First-principles data

zinc-blende AlAs in F-43m was studied in HSE, where its theoretical band gap equals 2.10 eV. Experiment gives it a band gap of 2.16 eV (approximate).
tetragonal SnHgCs₂Se₄ in I-42m was studied in r²SCAN+rVV10, where its formation energy equals -0.90 eV/atom.
Within r²SCAN, orthorhombic Au₃Eu in Cmcm is found to have a theoretical band gap of 0.00 eV.
RbKGe2Cl6 in Pc was studied in r²SCAN+rVV10, where its volume equals 29.2 Å³/atom.
Within r²SCAN+U, monoclinic Fe₂NaO₃ in P2₁/m is found to have a density of 4.78 g/cm³ and an energy above competing phases of 15 meV/atom.
Ba2(ClO4)Cl3 in Pmn21 was studied in HISS, where its theoretical band gap by HISS equals 7.61 eV and its theoretical excess of the least direct gap over the band gap by HISS equals 0.04 eV.
Ni6BeP2 in P-62m was studied in r²SCAN, where its net magnetic moment equals 0.00 μB/atom.
Within r²SCAN, Sr3Zn2Ga4 in P-3m1 is found to have a volume of 25.6 Å³/atom.
Within HSE, rhombohedral Li₅KP₂ in R-3m is found to have a theoretical least direct gap of 1.65 eV.
triclinic Tl₂SiS₃ in P-1 was studied in GGA-PBE, where its density equals 4.60 g/cm³, its energy above competing phases equals -24 meV/atom and its cohesive energy equals 3.56 eV/atom. Measurements on Tl2SiS3 (triclinic, P-1) find a density of 5.62 g/cm³ (experimental density).
Within r²SCAN, tetragonal RbLiO₄ in I-42d is found to have a density of 2.97 g/cm³, an energy above competing phases of 74 meV/atom and a cohesive energy of 3.19 eV/atom.
NaLiBe2N2 in I4/mcm was studied in HSE, where its theoretical band gap equals 3.47 eV.
Within r²SCAN, orthorhombic MoNbTi in Pmn2₁ is found to have a net magnetic moment of 0.00 μB/atom.
Within r²SCAN with spin-orbit coupling, vacancy-ordered double perovskite K2PdCl6 in Fm-3m is found to have a split-off energy of the valence edge in r2SCAN of 0.069 eV, a spin splitting at the valence edge in r2SCAN of 0.000 meV, a Rashba coefficient of the valence edge in r2SCAN of 0.00 eV Å, a spin splitting at the conduction edge in r2SCAN of 0.000 meV and a Rashba coefficient of the conduction edge in r2SCAN of 0.00 eV Å.
Within r²SCAN, FeCo3P2 in P4mm is found to have a density of 7.42 g/cm³, an energy above competing phases of 77 meV/atom, a cohesive energy of 4.64 eV/atom and a states at Fermi level of 0.18 per eV per atom.
monoclinic Ga₃Fe₆Co₃O₁₆ in Pm was studied in r²SCAN+U, where its net magnetic moment equals 0.29 μB/atom.
Sr2CrOsO6 in Fm-3m was studied in r²SCAN+rVV10, where its volume equals 11.8 Å³/atom.
Within r²SCAN, tetragonal OsTh₂N₄ in I4/mmm is found to have a volume of 14.8 Å³/atom.
tetragonal Ga₂BeTe₄ in I-4 was studied in r²SCAN, where its volume equals 28.9 Å³/atom.
Within GGA-PBE, hexagonal Cr₃MnN₄ in P-6m2 is found to have a shear modulus of 198 GPa and a Young's modulus of 490 GPa.
Nd3Cu3Sb4 in I-43d was studied in r²SCAN+rVV10, where its volume equals 22.8 Å³/atom.
cubic InAuZr in F-43m was studied in GGA-PBE, where its density equals 9.71 g/cm³ and its cohesive energy equals 4.34 eV/atom.
Bi4O5Se in P2/c was studied in HSE, where its theoretical band gap equals 1.48 eV.
tetragonal MnBeF₄ in I4₁/amd was studied in HSE, where its narrowing of the HSE06 gap on aligning the spins equals 0.30 eV and its HSE06 gap with parallel spins equals 6.46 eV.
rhombohedral VCl₃ in R-3 was studied in r²SCAN+rVV10, where its density equals 2.92 g/cm³, its energy above competing phases equals -53 meV/atom and its cohesive energy equals 3.91 eV/atom. Measurements on VCl3 (R-3) find a density of 2.82 g/cm³ (293 K, pyknometry) and a cohesive energy of 3.76 eV per atom (heats of formation).
Within PBE with independent particles and HSE06's gap, where absorption reaches 1 per μm, rhombohedral Er₄Ba₃O₉ in R3 (gap: HSE06, wavelength: 589, thickness: 500) is found to have a photon energy at which absorption reaches 1 per μm of 5.28 eV.
Within r²SCAN+U+rVV10, monoclinic MnLiF₄ in P2₁/c is found to have a volume of 10.7 Å³/atom.
CaBe2N2 in P4/mbm was studied in r²SCAN, where its density equals 2.66 g/cm³, its energy above competing phases equals 43 meV/atom and its cohesive energy equals 5.08 eV/atom.
Within HSE, hexagonal VRbBr₃ in P6₃/mmc is found to have a theoretical band gap of 4.08 eV.
K2C2O5 in C2 was studied in r²SCAN, where its formation energy equals -1.75 eV/atom.
orthorhombic GaInRb₂H₄ in Amm2 was studied in r²SCAN, where its density equals 3.41 g/cm³, its energy above competing phases equals 9 meV/atom and its cohesive energy equals 2.28 eV/atom.
orthorhombic Sb₂Te₃ in Pnma was studied in r²SCAN+D4, where its net magnetic moment equals 0.00 μB/atom.